{"compound": "La3Bi2Sb", "space_group": "Immm", "method": "r2SCAN+rVV10", "Re ε_r at 633 nm wavelength": 9.8, "imaginary part of the dielectric function at 633 nm": 9.5}
{"compound": "BaMgSe2", "space_group": "Pnma", "method": "r2SCAN+rVV10", "average Bader volume of Ba [Å³]": 27.3, "average Bader volume of Mg [Å³]": 6.6, "average Bader volume of Se [Å³]": 39.2}
{"compound": "Sr2CeBiO6", "space_group": "P2_1/c", "method": "r2SCAN", "Ce 5d orbital occupancy per atom": 1.5, "occupied Ce 5d band center relative to the Fermi level [eV]": -3.87, "Ce 4f orbital occupancy per atom": 0.9, "occupied Ce 4f band center relative to the Fermi level [eV]": -2.43, "Bi 6s orbital occupancy per atom": 1.5, "occupied Bi 6s band center relative to the Fermi level [eV]": -9.11}
{"compound": "La2RuCu", "space_group": "Fm-3m", "method": "r2SCAN", "dip position in the reflection spectrum [nm]": 460, "reflectivity at the dip wavelength [%]": 46}